Calculated properties

compound & case & functional & remark & isotropic ⁹¹Zr hyperfine coupling a [MHz] \\
\hline
monoclinic ZrO2 & substitutional Zn impurity at the Zr site (ZnZr), charge -1, spin 1/2, about C1 symmetry, nucleus: Zr with 7 O at 2.02 to 2.33 Å, 4.67 Å from the atom with the most spin & DFT-HSE06 & this charge is never the stable one; the isotropic part is numerically unsure by about 3 MHz; the isotropic part lacks core polarization & -7.17 \\